Sc$_{2}$FeSi$_{2}$ [P4/mbm, #127] / r2SCAN / largest atom-resolved magnetic moment 2.36 μ_B / μ_0M_s 0.00 T / absolute spin polarisation at the Fermi level 0.0 % / energy gain of the FM state over the most stable alternative spin configuration -36 meV per magnetic atom
RbCo$_{2}$TeO$_{6}$ [Ama2, #40] / r²SCAN+rVV10 / largest atom-resolved magnetic moment 2.55 μ_B / μ_0M_s 0.00 T / energy gain of the FM state over the most stable alternative spin configuration -1 meV per magnetic atom
ScCrB4 [Cmmm] / PBE / largest atom-resolved magnetic moment 0.80 μ_B / μ_0M_s 0.00 T / absolute spin polarisation at the Fermi level 0.0 % / energy gain of the FM state over the most stable alternative spin configuration -35.7 meV per magnetic atom
Cd$_{3}$MnSe$_{4}$ [I$\bar{4}$2m, #121] / r2SCAN / largest atom-resolved magnetic moment 4.31 μ_B / μ_0M_s 0.00 T / energy gain of the FM state over the most stable alternative spin configuration -4 meV per magnetic atom
Re$_{2}$Co$_{21}$B$_{6}$ [Fm$\bar{3}$m, #225] / r2SCAN (remark: the magnetic order is undecided) / largest atom-resolved magnetic moment 2.11 μ_B / μ_0M_s 0.99 T / absolute spin polarisation at the Fermi level 56 %
GdH$_{2}$Br [R$\bar{3}$m, #166] / r²SCAN+rVV10 / largest atom-resolved magnetic moment 6.84 μ_B / μ_0M_s 0.00 T / energy gain of the FM state over the most stable alternative spin configuration -4 meV per magnetic atom
LiCrF$_{6}$ [R$\bar{3}$, #148] / r²SCAN+U (remark: the magnetic order is undecided) / largest atom-resolved magnetic moment 0.87 μ_B / μ_0M_s 0.13 T / energy gain of the FM state over the most stable alternative spin configuration 1 meV per magnetic atom
Mg2CrRuO6 [No. 146] / r²SCAN+U / largest atom-resolved magnetic moment 2.31 μ_B / μ_0M_s 0.00 T / energy gain of the FM state over the most stable alternative spin configuration -105 meV per magnetic atom
Co2O(PO4) [Imma] / r²SCAN+U / largest atom-resolved magnetic moment 2.48 μ_B / μ_0M_s 0.68 T
ordered Ba$_{0.5}$Sr$_{0.5}$FeO$_{3}$ [R$\bar{3}$m, #166] / r2SCAN / largest atom-resolved magnetic moment 3.58 μ_B / μ_0M_s 0.28 T / energy gain of the FM state over the most stable alternative spin configuration -42 meV per magnetic atom
Mn$_{2}$BeB$_{2}$ [I4$_{1}$/amd, #141] / r2SCAN / largest atom-resolved magnetic moment 2.03 μ_B / μ_0M_s 0.00 T / absolute spin polarisation at the Fermi level 0.0 % / energy gain of the FM state over the most stable alternative spin configuration -74 meV per magnetic atom
CoRuP [Pnma, #62] / r²SCAN+rVV10 / largest atom-resolved magnetic moment 1.02 μ_B / μ_0M_s 0.55 T / absolute spin polarisation at the Fermi level 55 % / energy gain of the FM state over the most stable alternative spin configuration 50.1 meV per magnetic atom
TiCrAs2 [P-3m1] / PBEsol / largest atom-resolved magnetic moment 2.26 μ_B / μ_0M_s 0.00 T / absolute spin polarisation at the Fermi level 0.0 % / energy gain of the FM state over the most stable alternative spin configuration -30 meV per magnetic atom
ZnCoO2 [Pmc21] / r²SCAN+U / largest atom-resolved magnetic moment 2.47 μ_B / μ_0M_s 0.00 T / energy gain of the FM state over the most stable alternative spin configuration -29 meV per magnetic atom
CoMnPN$_{3}$ [P2$_{1}$, #4] / r²SCAN+rVV10 (remark: the magnetic order is undecided) / largest atom-resolved magnetic moment 3.75 μ_B / μ_0M_s 0.37 T
Co2U5O12 [P-1] / r²SCAN+U (remark: the magnetic order is undecided) / largest atom-resolved magnetic moment 2.58 μ_B / μ_0M_s 0.00 T / energy gain of the FM state over the most stable alternative spin configuration -1 meV per magnetic atom